Simulation summary

Within r²SCAN+rVV10, orthorhombic silver(III) oxide [Fdd2] is found to have a modulus of rigidity of 40 GPa and an elastic modulus of 106 GPa.
Within r²SCAN+rVV10, osarsite (OsAsS) [P21/c] is found to have a modulus of rigidity of 131 GPa and an elastic modulus of 319 GPa.
Within r²SCAN+U, rhombohedral Cu4Pt3O8 (copper platinum oxide) [R-3m] is found to have a modulus of rigidity of 40 GPa and an elastic modulus of 109 GPa.
Ni6CrO8 [Fm-3m] was studied in r²SCAN+U+rVV10, where its modulus of rigidity equals 92 GPa and its elastic modulus equals 237 GPa.
Within r2SCAN meta-GGA, hexagonal Ni3GaTe2 (nickel gallium telluride) [P63/mmc] is found to have a modulus of rigidity of 22 GPa and an elastic modulus of 58 GPa.
Within r2SCAN meta-GGA, La2AlI3 [P-3m1] is found to have a modulus of rigidity of 9 GPa and an elastic modulus of 23 GPa.
orthorhombic Cs2CuNbTe4 (cesium copper niobium telluride) [Fddd] was studied in r2SCAN meta-GGA, where its modulus of rigidity equals 4 GPa and its elastic modulus equals 12 GPa.
Within r²SCAN+U, cubic Mo3Ni2TlCsO12 [P213] is found to have a modulus of rigidity of 26 GPa and an elastic modulus of 65 GPa.
SrSe3 [Pca21] was studied in r²SCAN+rVV10, where its modulus of rigidity equals 12 GPa and its elastic modulus equals 33 GPa.
Within r2SCAN meta-GGA, LiAlTi2O6 [R3] is found to have a modulus of rigidity of 100 GPa and an elastic modulus of 253 GPa.
Within r2SCAN meta-GGA, tetragonal Zn2OSe [I-42d] is found to have a modulus of rigidity of 35 GPa and an elastic modulus of 95 GPa.
Within r²SCAN+U, orthorhombic KNiO2 (potassium nickel oxide) [Pmmn] is found to have a modulus of rigidity of 33 GPa and an elastic modulus of 86 GPa.
Within r2SCAN meta-GGA, orthorhombic Re8RuOs intermetallic [Amm2] is found to have a modulus of rigidity of 198 GPa and an elastic modulus of 509 GPa.
Within r2SCAN meta-GGA, orthorhombic TiMo3N4 (titanium molybdenum nitride) [Fmm2] is found to have a modulus of rigidity of 224 GPa and an elastic modulus of 556 GPa.
trigonal Ba3Ga2Ge4 (barium gallium germanide) [P31m] was studied in r2SCAN meta-GGA, where its modulus of rigidity equals 35 GPa and its elastic modulus equals 84 GPa.
cubic TbTeF [P213] was studied in r2SCAN meta-GGA, where its modulus of rigidity equals 24 GPa and its elastic modulus equals 63 GPa.
Within r2SCAN meta-GGA, monoclinic BiLiTe2O8 [C2/c] is found to have a modulus of rigidity of 65 GPa and an elastic modulus of 156 GPa.
Within r2SCAN meta-GGA, monoclinic La4Ir2Sn3Ge2 (lanthanum iridium tin germanide) [C2/m] is found to have a modulus of rigidity of 29 GPa and an elastic modulus of 77 GPa.
Within r2SCAN meta-GGA, trigonal Zn2CuS2I [P3m1] is found to have a modulus of rigidity of 27 GPa and an elastic modulus of 70 GPa.
Within r2SCAN meta-GGA, beta-diniobium carbide [P-31m] is found to have a modulus of rigidity of 126 GPa and an elastic modulus of 323 GPa.
Within r2SCAN meta-GGA, rhombohedral Ti3B2C2 [R-3m] is found to have a modulus of rigidity of 224 GPa and an elastic modulus of 520 GPa.
orthorhombic Cs3MnO4 (cesium manganese oxide) [Pnma] was studied in r²SCAN+U, where its modulus of rigidity equals 12 GPa and its elastic modulus equals 33 GPa.
Within r²SCAN+U, tetragonal Ra2FeWO6 (radium iron tungsten oxide) [I4/mmm] is found to have a modulus of rigidity of 59 GPa and an elastic modulus of 153 GPa.
Ba3Sn2O5S2 [I4/mmm] was studied in r²SCAN+rVV10, where its modulus of rigidity equals 53 GPa and its elastic modulus equals 133 GPa.
Within r²SCAN+U, orthorhombic KBaCuO3 (potassium barium copper oxide) [Pbca] is found to have a modulus of rigidity of 19 GPa and an elastic modulus of 52 GPa.
Within r²SCAN+rVV10, hexagonal Al2KGeAs [P63mc] is found to have a modulus of rigidity of 30 GPa and an elastic modulus of 74 GPa.
SrNi7Al6O18 [P-1] was studied in r²SCAN+U, where its modulus of rigidity equals 108 GPa and its elastic modulus equals 271 GPa.
Within r²SCAN+rVV10, trigonal In4Mg2Se3S5 [P3m1] is found to have a modulus of rigidity of 17 GPa and an elastic modulus of 45 GPa.
rhombohedral HfSc2B4N [R-3m] was studied in r2SCAN meta-GGA, where its modulus of rigidity equals 206 GPa and its elastic modulus equals 469 GPa.
Within r²SCAN+U, tetragonal Ti5Sn3O16 (titanium tin oxide) [P-4m2] is found to have a modulus of rigidity of 54 GPa and an elastic modulus of 147 GPa.
triclinic WTe7O24 [P-1] was studied in r2SCAN meta-GGA, where its modulus of rigidity equals 114 GPa and its elastic modulus equals 255 GPa.
Within r²SCAN+U, PbHfV2O8 [P21/c] is found to have a modulus of rigidity of 42.7 GPa and an elastic modulus of 114 GPa.